Computed values

amorphous SiO2 slab bearing 4.1 OH per square nanometer of surface, band of the O-H stretch of weakly hydrogen-bonded OH bonded to Si (2 modes per cell) at the reacting site before the step O-H* + O-HfCl3* → (O)2HfCl2* + HCl (earlier: HfCl4 binds at O-H and loses Cl as HCl), 1.5 nm² supercell by r²SCAN+rVV10 (remark: one small patch, and a learned potential made the glass) -> average interatomic distance in the bonds that stretch 0.965 Å, bond-parallel Cartesian force constant k∥ between the two bonded atoms 47.8 eV/Å², hydrogen-bonding distance r(H···Cl) 2.49 Å
β-Si3N4(0001) with 6.0 NH2/nm² and 6.0 NH/nm², band of the N-H stretch of NH bonded to two Si (the lower in wavenumber of 2 such; one mode per cell) at the reacting site after the step N-H* + Hf(OMe)4 → N-Hf(OMe)3* + MeOH, 1.5 nm² supercell by GGA-PBEsol (remark: the product may have lower forms) -> average interatomic distance in the bonds that stretch 1.028 Å
Si(111), with one H on each top Si atom, band of the Si-H stretch of SiH bonded to three Si (the lower in wavenumber of 2 such; one mode per cell) at the reacting site after the step Si-H* + SiMe3(NMe2) → Si-SiMe3* + HNMe2, 1.2 nm² cell by GGA-PBEsol (remark: the product may have lower forms) -> average interatomic distance in the bonds that stretch 1.511 Å